Task: estimate the HSE06+SOC result for electrons in Ba3MgGe2 (Ibam).
Answer: thermopower at 300 K for a doping level of 1e+18 cm⁻³ -364 μV K⁻¹, thermopower at 300 K for a doping level of 1e+19 cm⁻³ -180 μV K⁻¹, thermopower at 300 K for a doping level of 1e+20 cm⁻³ -70 μV K⁻¹ and thermopower at 300 K for a doping level of 1e+21 cm⁻³ -56 μV K⁻¹

Q: What does HSE06+SOC give for CB electrons in CdHg2MgSe4 (I-42m)?
A: The thermopower at 300 K for a doping level of 1e+18 cm⁻³ is -204 μV K⁻¹ and the thermopower at 300 K for a doping level of 1e+19 cm⁻³ is -68 μV K⁻¹.

Task: estimate the r2SCAN+SOC result for holes in SiAsSe3 (R-3).
Answer: thermopower at 300 K for a doping level of 1e+18 cm⁻³ 511 μV K⁻¹, thermopower at 300 K for a doping level of 1e+19 cm⁻³ 313 μV K⁻¹, thermopower at 300 K for a doping level of 1e+20 cm⁻³ 124 μV K⁻¹ and thermopower at 300 K for a doping level of 1e+21 cm⁻³ 26 μV K⁻¹

Q: What does HSE06+SOC give for CB electrons in B3Ca5FO9 (Cm)?
A: The thermopower at 300 K for a doping level of 1e+18 cm⁻³ is -422 μV K⁻¹, the thermopower at 300 K for a doping level of 1e+19 cm⁻³ is -230 μV K⁻¹ and the thermopower at 300 K for a doping level of 1e+20 cm⁻³ is -78 μV K⁻¹.

Task: estimate the r2SCAN+SOC result for p-type conduction in ordered Sn0.5Ge0.5S (Pmc21) (remark: The undoped crystal's own electrons and holes change the coefficient by 10 μV/K or more up to 10¹⁸ per cm³ at 900 K, and the second set's often at heavier doping and lower temperature too. Those values hang on the gap, and on giving electrons and holes the same relaxation time. r2SCAN usually makes a gap too narrow. HSE06 gives these bands a gap of 1.28 eV).
Answer: thermopower at 300 K for a doping level of 1e+18 cm⁻³ 428 μV K⁻¹, thermopower at 300 K for a doping level of 1e+19 cm⁻³ 237 μV K⁻¹, thermopower at 300 K for a doping level of 1e+20 cm⁻³ 105 μV K⁻¹ and thermopower at 300 K for a doping level of 1e+21 cm⁻³ 61 μV K⁻¹

Q: What does HSE06+SOC give for CB electrons in As2BaPd (Cmcm)?
A: The thermopower at 300 K for a doping level of 1e+18 cm⁻³ is 0 μV K⁻¹, the thermopower at 300 K for a doping level of 1e+19 cm⁻³ is 0 μV K⁻¹, the thermopower at 300 K for a doping level of 1e+20 cm⁻³ is 1 μV K⁻¹ and the thermopower at 300 K for a doping level of 1e+21 cm⁻³ is 2 μV K⁻¹.

Q: What does r2SCAN+SOC give for p-type conduction in CdClHO (P63mc)?
A: The thermopower at 300 K for a doping level of 1e+18 cm⁻³ is 779 μV K⁻¹, the thermopower at 300 K for a doping level of 1e+19 cm⁻³ is 581 μV K⁻¹, the thermopower at 300 K for a doping level of 1e+20 cm⁻³ is 383 μV K⁻¹ and the thermopower at 300 K for a doping level of 1e+21 cm⁻³ is 186 μV K⁻¹.

Q: What does r2SCAN+SOC give for p-type conduction in GeO6SrW (P312) (remark: The holes are so heavy that they may hop rather than move in bands, which the calculation assumes)?
A: The thermopower at 300 K for a doping level of 1e+18 cm⁻³ is 789 μV K⁻¹, the thermopower at 300 K for a doping level of 1e+19 cm⁻³ is 591 μV K⁻¹, the thermopower at 300 K for a doping level of 1e+20 cm⁻³ is 394 μV K⁻¹ and the thermopower at 300 K for a doping level of 1e+21 cm⁻³ is 206 μV K⁻¹.